rVV10 predicts that Cu3GeO4 [Cm] has a mean bond length between the Cu site and its 4 nearest neighbours of 2.057 angstrom.

PBE gives PtCoOSe [R3m] a formation energy per atom of -0.28 eV atom⁻¹.